Calculated properties

* 4H-SiC(0001) with single-bilayer steps and hydrogen passivation everywhere but the reaction site, reaction SiH3* → SiH2* + H* (decomposition of an adsorbed fragment; the group's H moves to a surface C atom that is two bonds from its site) at two neighbouring atoms of a step's edge (C-SiH3 and bare C), in-plane supercell area 2.62 nm²: HSE06-D3(BJ)//r2SCAN+rVV10 (remark: not checked against measurements) reaction energy -0.81 eV
* initially clean β-Si<sub>3</sub>N<sub>4</sub>(10-10) surface with 2 N replaced by 3 O at each of 3.0 sites per nm², 1.32 nm² slab cell: r2SCAN+rVV10 (remark: a rebuilt layer, which a real surface needn't reach; this coverage is unstable against its neighbours, or a lower structure was missed) shift of the vacuum level from the unmodified surface (against the potential deep in the slab) -0.26 eV
* substrate-free HfO<sub>2</sub> film with a thickness of 6 cation layers, cut parallel to the (001) plane of the polar Pca21 crystal, P ∥ c, 1×2 supercell of area 52 Å², 2 OH⁻/H⁺ adsorbate pairs on the +/− polar faces, 2 La on Hf sites plus 1 V_O, dopants in the first cation layer at the − face: one-shot HSE06 on r2SCAN+rVV10 orbitals and geometries (remark: not checked against measurements; includes a lasting rearrangement of the host; sensitive to the arrangement of H; the k-mesh can miss a band edge) ionisation energy (polarization's positive face) 7.42 eV, ionisation energy (polarization's negative face) 5.91 eV, electron affinity (polarization's positive face) 2.33 eV, electron affinity (polarization's negative face) 0.82 eV, calculated band gap (counting any surface states) 5.1 eV
* otherwise H-covered Ge(001)-2×1, reaction SiH2Cl* + H* → SiH2* + HCl(g) (elimination from an adsorbed fragment; the group's Cl leaves with the other site's H) at neighbouring atoms of two dimers in one row (Ge-SiH2Cl and Ge-H), 2.56 nm² cell: transition-state theory on HSE06-D3(BJ)//r2SCAN+rVV10 (remark: not checked against measurements; the products lie above the transition state) log10 of the rate constant of crossing the barrier in s⁻¹ (from the start of the path, 300 °C) -9.3, log10 of the rate constant of crossing the barrier in s⁻¹ (from the start of the path, 400 °C) -5.9, log10 of the rate constant of crossing the barrier in s⁻¹ (from the start of the path, 500 °C) -3.4
* pristine (111) facet of Cu, ordered monolayer of the thiol C11H24OS (R-SH → RS* + ½ H2, R = 11-hydroxyundecyl), surface density 5.21 molecules per nm², 2 in each cell: rev-vdW-DF2 (remark: not checked against measurements; without the metal adatoms that real thiolates bind) reaction energy per molecule (from the uncoated surface and the gas, negative if favourable) -2.12 eV, reaction energy per area (from the uncoated surface and the gas, negative if favourable) -11.1 eV/nm²
* α-quartz SiO<sub>2</sub>(0001) at a coverage of 9.7 F nm⁻², etch step (*O)2SiF2 + HCl(g) → (*O)SiClF2 + *OH (HCl breaking the Si-O back bond), A<sub>cell</sub> = 1.44 nm²: r2SCAN+rVV10 (remark: not checked against measurements) adsorption energy before reaction (negative if bound) -0.22 eV, reaction energy (from the separated reactants to the product) 0.55 eV, reaction energy (from the separated reactants to the product, at the best site found) 0.12 eV
* the reaction Mo((CH3)3CN)2(N(CH3)2)2(NH2)* → Mo((CH3)3CN)2(HN(CH3)2)(N(CH3)2)(NH)* on Mo/N-terminated β-Mo2N(001): RPBE//rev-vdW-DF2 (remark: this method puts whole depositions too far uphill) reaction energy (each species adsorbed separately) 0.08 eV
* zirconium diboride (ZrB<sub>2</sub>) in #191, 1/3[2-1-10](01-11) slip, interplanar spacing 1.45 Å at the slip plane: PBEsol on r2SCAN geometries (remark: not checked against measurements) unstable stacking fault energy (relaxed only along the normal) 4322 mJ/m²